Simulation summary

Crystal & System & Method & Remark & Ferroelectric switching barrier [meV per formula unit] & ΔE(reversed − initial), same dopant site occupancy [meV per formula unit] & Ferroelectric polarization Ps along c, half of the total reversal 2P_s [μC/cm²] \\
\hline
polar orthorhombic (Pca2_1) Hf₀.₅Zr₀.₅O₂, W on 12.5% of cation sites, compensating cation vacancies on 6.25% of cation sites & stress-free, one SQS (Zr₁₄Hf₁₂W₄O₆₄), homogeneous switching, polar layers become spacers and spacers become polar & LDA & not checked against measurements; the polar phase is strongly distorted & 36.1 & 15.8 & 47.6 \\